First-principles data

According to PET-OMat-S (machine-learned potential), FeIr3 in Pm-3m has a Hill-averaged shear modulus GH of 160.1 GPa, a Young's modulus E in the Hill approximation of 353.7 GPa, an elastic stiffness constant C11 of 299.9 GPa, an elastic stiffness constant C12 of 73.70 GPa, an elastic stiffness constant C44 of 202.1 GPa and a ν (Hill average) of 0.105.

According to GGA-PBEsol, trigonal CuGe₄ in P3₁21 has a density of states N(E) averaged over approximately EF ± 0.4 eV of 0.409 states/eV per atom.

At the LDA (VWN) level, tetragonal HfTiPt₉In in I4/mmm (pressurized to 2 GPa) shows a calculated band gap of 0.00 eV.

According to r²SCAN, orthorhombic TaFe₂B₄ in Immm (remark: doubtful: it includes the strain energy of another functional's geometry) has an E_f of -0.40 eV/atom.

At the SCAN level, trigonal GeSn₁₁ in P31m (+4.5% [0001]/[1-100] shear strain) shows a density of states N(E) averaged over approximately EF ± 0.4 eV of 0.096 states/eV per atom.

At the OFR2 level, Pd5Sn in C2/m (remark: doubtful: it includes the strain energy of another functional's geometry) shows an E_f of -0.35 eV/atom.

According to r²SCAN, trigonal Ca₃CdNb₂O₉ in P-3m1 has a ρ of 4.504 g/cm³, a mean nearest-neighbour distance of 2.074 Å, a lattice parameter along the a axis of 5.634 Å, a unit cell dimension c of 7.544 Å and an average distance from the Cd site to its 6 nearest neighbors of 2.225 Å.

At the PBEsol+DMFT level, tetragonal Ta₈Co in I4/mmm (biaxially strained by -2% in the (001) plane) shows a maximum PM-phase persistent d-shell moment of 0.217 Bohr magnetons, a largest instantaneous d-electron local moment of 1.503 Bohr magnetons and a quasiparticle mass enhancement factor m*/mb of 1.056.

At the PET-MAD-S 1.6+D3(BJ) (machine-learned potential) level, hexagonal La₂Te₂HF in P-6m2 shows a bulk elastic modulus of 70 GPa.

At the r²SCAN level, trigonal SbAl₄BAs₆ in P3m1 shows an E_f of -0.21 eV/atom.

According to HSE, AlB3N2P2 in Pmm2 has a calculated band gap of 0.00 eV.

At the HSE level, monoclinic Ca₂MoO₅ in C2 ((001) in-plane biaxial strain of -2.25%, no out-of-plane cell relaxation) shows a calculated band gap of 4.53 eV.